Computed values

With LDA, we obtain for tetragonal InGe₂NbO₈ [I-4m2] (remark: doubtful: it includes the strain energy of another functional's geometry) an enthalpy of formation of -2.2 eV per atom.